We ran DFT (LDA) on ordered Mg0.6Zn0.1Cd0.3 (Cm) (remark: doubtful: it includes the strain energy of another functional's geometry) and found that its energy of mixing ΔE_mix (reference states: Mg3Zn2 and Mg3Cd2, both in space group Immm) is 8.652 meV atom⁻¹.